Computed values

compound  case  method  remark  initial-state In 1s core-level binding energy shift relative to the In average in the defect-free film [eV]  initial-state ΔBE(In 1s) vs. the same atom without the defect [eV]
low-density a-InGaZnO4 (ρ = 5.53 g/cm³)  In atom (neighbours O at 2.04, 2.07, 2.13 and 2.14 Å; nearest metal Ga at 3.05 Å; 2.18 Å from the defect) at an O vacancy (charge +2; the missing O was bonded to 1 In, 1 Ga and 1 Zn; nearest metals Ga at 1.8 Å, Zn at 1.8 Å, In at 2.2 Å, Zn at 2.8 Å and Zn at 3.3 Å)  DFT (r2SCAN)  not checked against measurements; a learned potential made the glass; without the cell's charged background, about 0.2 eV higher per unit of positive charge; with the core hole its sign may differ  0.77  0.86